Na4MgTeO6 (C2), N on O's site, site 4c at 0.2 0.65 0.71 by r²SCAN with HSE06 band edges -> unpaired-electron count n_unp at a net charge of +1 2, unpaired-electron count n_unp at a net charge of 0 1, unpaired-electron count n_unp at a net charge of -1 0.00
monoclinic MgCa₅Te₆ (C2/m), Al_Mg center by r²SCAN+rVV10 with HSE06 band edges -> unpaired-electron count n_unp at a net charge of +1 0.00, unpaired-electron count n_unp at a net charge of 0 1, unpaired-electron count n_unp at a net charge of -1 0.00
orthorhombic gallium orthovanadate (Cmcm), N_O center, Wyckoff site 8g, x = 0.23, y = 0.98, z = 0.25 by r²SCAN with HSE06 band edges (remark: further charges may be stable) -> unpaired-electron count n_unp at a net charge of 0 1, unpaired-electron count n_unp at a net charge of -1 0.00
anhydrite (anhydrous calcium sulfate) (Cmcm), Oᵢ center by r²SCAN with HSE06 band edges -> unpaired-electron count n_unp at a net charge of +1 1, unpaired-electron count n_unp at a net charge of 0 0.00, unpaired-electron count n_unp at a net charge of -1 1, unpaired-electron count n_unp at a net charge of -2 0.00
orthorhombic aluminium molybdate, N_O center, 8d site (0.02, 0.18, 0.42) by r²SCAN with HSE06 band edges -> unpaired-electron count n_unp at a net charge of +3 0.00, unpaired-electron count n_unp at a net charge of +2 1, unpaired-electron count n_unp at a net charge of +1 0.00, unpaired-electron count n_unp at a net charge of 0 1, unpaired-electron count n_unp at a net charge of -1 0.00
β-gallium sesquioxide (C2/m), Agᵢ center by r²SCAN with HSE06 band edges -> unpaired-electron count n_unp at a net charge of +3 0.00, unpaired-electron count n_unp at a net charge of +2 1, unpaired-electron count n_unp at a net charge of +1 0.00
ScNbO4 (Pnc2), Sc on Nb's site by r²SCAN with HSE06 band edges (remark: further charges may be stable) -> unpaired-electron count n_unp at a net charge of +1 1, unpaired-electron count n_unp at a net charge of -1 1, unpaired-electron count n_unp at a net charge of -2 0.00
cristobalite-like germanium(IV) selenide (I-42d), F_Se center by r²SCAN+rVV10 with HSE06 band edges -> unpaired-electron count n_unp at a net charge of +1 0.00, unpaired-electron count n_unp at a net charge of 0 1, unpaired-electron count n_unp at a net charge of -1 0.00